DFT results

Formula, Space group, Case, Functional, Remark, Lowest optical phonon at the zone centre (negative if imaginary) [cm⁻¹]
Ba4MgAl, P4/mmm, at the lattice parameters of Ba4MgIn, HISS, -, 26.07
CdCoOS, P4/nmm, -, HSE06 hybrid DFT, "doubtful: the run may have ended in a false, metastable or unconverged electronic or spin state", -870.4